Calculated properties

DFT-r2SCAN gives ordered Cd0.25Zn0.75S0.75Te0.25 (space group Cm) (+3% uniaxial strain along [100], other dimensions held) a strain energy of 6.454 meV atom⁻¹ and a uniaxial stress σ (positive in tension) of 2.934 GPa.

DFT-r2SCAN predicts that NbRh2Zn (space group I4/mmm) has a density ρ of 10.38 g/cc, a mean nearest-neighbour (NN) spacing of 2.687 Å, a unit cell dimension a of 4.081 Å, a c-axis length of 6.993 Å and a mean Nb-site bond distance (CN = 12) of 2.753 Å.

DFT-PBEsol predicts that Ba2FeInO6 (space group Fm-3m) (remark: not the ground state) has a ΔE_f of -2.0 eV atom⁻¹.

PET-OMAD-S (machine-learned potential) gives RuGa2 (space group Fddd) (+2% biaxial strain in the (100) plane, other dimensions held) a strain energy of 13.52 meV atom⁻¹ and an average in-plane stress (σ_xx + σ_yy)/2 (tensile > 0) of 7.431 GPa.